Computed values

[r²SCAN] Zr2Ta2Os3Zn (R-3m, #166): density = 14.41 g cm⁻³, cohesive energy = 7.02 eV/atom, DOS at E_F = 0.589 per eV per atom